DFT results

| Formula | System | Functional | Remark | Initial-state Ga 1s binding-energy shift (relative to its element's mean in the defect-free film) [eV] | Initial-state Ga 1s binding-energy shift (relative to the same atom without the defect) [eV] |
|---|---|---|---|---|---|
| a-Ga-Zn-O (cation ratio Ga:Zn = 2:1) | Ga atom (bonded to 4 O; to 5 O without the defect; 3.49 Å from the defect) at an O vacancy (charge +2; the missing O was bonded to 2 Ga and 1 Zn; nearest metals Zn at 1.8 Å, Ga at 2.1 Å, Ga at 2.6 Å, Zn at 3.0 Å and Ga at 3.3 Å) | DFT-r2SCAN | not checked against measurements; a learned potential made the glass; without the cell's charged background, about 0.2 eV higher per unit of positive charge; with the core hole its sign may differ | 0.17 | -0.29 |
| a-In-Ga-O (cation ratio In:Ga = 1:5) | Ga atom (bonded to 4 O; 3.66 Å from the defect) at an O vacancy holding two H (charge +2; as one H on metal and a hydroxyl; the missing O was bonded to 3 Ga; nearest metals Ga at 1.8 Å, Ga at 2.1 Å, Ga at 2.1 Å, Ga at 3.1 Å and Ga at 3.6 Å) | DFT-r2SCAN | not checked against measurements; a learned potential made the glass; without the cell's charged background, about 0.2 eV higher per unit of positive charge; with the core hole its sign may differ | 0.15 | 0.00 |
| amorphous In-Ga-Zn-O (In:Ga:Zn = 2:1:1) | Ga atom (with a share of the trapped electrons; neighbours O at 1.91, 1.96 and 2.05 Å; nearest metal Zn at 2.49 Å; 1.65 Å from the defect) at an O vacancy holding one H (charge -1; as H on metal; the missing O was bonded to 1 Ga and 2 Zn; nearest metals Zn at 1.6 Å, Ga at 1.6 Å, Zn at 2.6 Å, Zn at 2.7 Å and Zn at 3.4 Å) | DFT-r2SCAN | not checked against measurements; a learned potential made the glass; it may ionize in a larger cell; metals trap two of the electrons, and in HSE06 such forms are almost never as stable as charge +1; without the cell's charged background, about 0.2 eV higher per unit of positive charge; with the core hole its sign may differ | 0.04 | -0.19 |
| a-Ga-Zn-O (cation ratio Ga:Zn = 5:1) | Ga atom (bonded to 4 O; 3.88 Å from the defect) at an O vacancy holding one H (charge +1; as H on metal; the missing O was bonded to 2 Ga and 1 Zn; nearest metals Ga at 1.7 Å, Zn at 2.0 Å, Ga at 2.5 Å, Ga at 2.8 Å and Ga at 3.2 Å) | DFT-r2SCAN | not checked against measurements; a learned potential made the glass; without the cell's charged background, about 0.2 eV higher per unit of positive charge; with the core hole its sign may differ | 0.42 | 0.05 |
| a-In-Ga-O (cation ratio In:Ga = 1:2) | Ga atom (bonded to 4 O; 3.81 Å from the defect) at an O vacancy holding one H (charge -1; as H on metal; the missing O was bonded to 1 In and 3 Ga; nearest metals Ga at 1.4 Å, Ga at 2.0 Å, Ga at 2.3 Å, In at 3.1 Å and Ga at 3.3 Å) | DFT-r2SCAN | not checked against measurements; a learned potential made the glass; metals trap two of the electrons, and in HSE06 such forms are almost never as stable as charge +1; without the cell's charged background, about 0.2 eV higher per unit of positive charge; with the core hole its sign may differ | -0.19 | 0.04 |
| a-Ga-Zn-O (cation ratio Ga:Zn = 1:2) | Ga atom (with a share of the trapped electrons; neighbours O at 1.84, 1.91 and 1.94 Å; nearest metal Ga at 2.47 Å; 2.56 Å from the defect) at interstitial H (charge -1; as a hydroxyl; nearest metals Zn at 2.4 Å, Zn at 2.5 Å, Ga at 2.6 Å, Zn at 2.7 Å and Ga at 3.2 Å) | DFT-r2SCAN | not checked against measurements; a learned potential made the glass; the structure isn't a minimum in HSE06; metals trap two of the electrons, and in HSE06 such forms are almost never as stable as charge +1; includes a lasting rearrangement of the glass; without the cell's charged background, about 0.2 eV higher per unit of positive charge; with the core hole its sign may differ | 0.36 | 1.03 |
| amorphous In-Ga-Zn-O (In:Ga:Zn = 2:1:3) | Ga atom (bonded to 4 O; 3.00 Å from the defect) at interstitial H (charge -1; as a hydroxyl; nearest metals Zn at 2.3 Å, Zn at 2.4 Å, Ga at 2.7 Å, Zn at 2.9 Å and Ga at 3.0 Å) | DFT-r2SCAN | not checked against measurements; a learned potential made the glass; it may ionize in a larger cell; metals trap two of the electrons, and in HSE06 such forms are almost never as stable as charge +1; without the cell's charged background, about 0.2 eV higher per unit of positive charge; with the core hole its sign may differ | 0.18 | 0.06 |
| amorphous In-Ga-Zn-O (In:Ga:Zn = 1:1:2) | Ga atom (bonded to 4 O; 2.55 Å from the defect) at interstitial H (charge -1; as H on metal; nearest metals Zn at 1.6 Å, In at 1.9 Å, Ga at 2.5 Å, Ga at 3.0 Å and Ga at 3.4 Å) | DFT-r2SCAN | not checked against measurements; a learned potential made the glass; usually not the lowest form at this charge; includes a lasting rearrangement of the glass; without the cell's charged background, about 0.2 eV higher per unit of positive charge; with the core hole its sign may differ | 0.11 | 0.14 |